Computed values

Task: estimate the PBEsol result for ordered ScIn0.5Ga0.5O3 [R3] (uniaxial [1-100] strain of +3%).
Answer: lowest Γ-point phonon frequency excluding acoustic modes (imaginary reported as negative) 144.3 1/cm, average electronic part of the relative permittivity 4.809 and long-wavelength refractive index n∞ averaged over polarisation directions 2.193